{"compound": "Ca2ZrHfO6", "space_group": "R3m, no. 160", "method": "GGA-PBE", "hole mass (harmonic mean over directions) [m_e]": 1.530, "energy relative to the P4/mmm structure [meV/atom]": -44.55}
{"compound": "LaLuAl2O6", "space_group": "I-42m, no. 121", "system": "+3.6% uniaxial strain along [001]", "method": "GGA-PBE", "hole mass (harmonic mean over directions) [m_e]": 0.931, "energy relative to the unstrained cell [meV/atom]": 10.59, "uniaxial stress, positive in tension [GPa]": 8.773}
{"compound": "Sn4S2SeTe", "space_group": "Pm, no. 6", "method": "rev-vdW-DF2", "hole mass (harmonic mean over directions) [m_e]": 0.240}
{"compound": "Al4TeSeS2", "space_group": "P3m1, no. 156", "method": "PBE+D3(BJ)", "hole mass (harmonic mean over directions) [m_e]": 0.300}
{"compound": "Li4GeCO6", "space_group": "C2, no. 5", "system": "at 12 GPa", "method": "GGA-PBEsol", "hole mass (harmonic mean over directions) [m_e]": 1.612}
{"compound": "zabuyelite (lithium carbonate)", "space_group": "C2/c, no. 15", "system": "-1.5% biaxial strain in the (100) plane", "method": "PBE+D4", "remark": "doubtful", "hole mass (harmonic mean over directions) [m_e]": 5.814}
{"compound": "In2BP2As", "space_group": "Imm2, no. 44", "method": "GGA-PBEsol", "remark": "doubtful: the gap is so narrow that the bands may be inverted", "hole mass (harmonic mean over directions) [m_e]": 0.116}
{"compound": "matlockite-type SrFCl", "space_group": "P4/nmm, no. 129", "system": "-2.4% biaxial strain in the (001) plane", "method": "GGA-PBE", "remark": "doubtful", "hole mass (harmonic mean over directions) [m_e]": 1.612}
{"compound": "CsRbBr2", "space_group": "P4/mmm", "method": "PBE+D3(BJ)", "remark": "doubtful", "hole mass (harmonic mean over directions) [m_e]": 1.541}
{"compound": "Ba3Ti2SnO9", "space_group": "Cmmm", "system": "+2.25% shear strain between [010] and [100]", "method": "GGA-PBE", "remark": "doubtful", "hole mass (harmonic mean over directions) [m_e]": 1.256}
{"compound": "BaPbS2", "space_group": "R-3m, no. 166", "method": "GGA-PBEsol", "remark": "doubtful", "hole mass (harmonic mean over directions) [m_e]": 0.361}
{"compound": "Pb2SnTiO6", "space_group": "P21/c, no. 14", "system": "+3% biaxial strain in the (001) plane, other dimensions held", "method": "LDA", "remark": "doubtful", "hole mass (harmonic mean over directions) [m_e]": 1.108}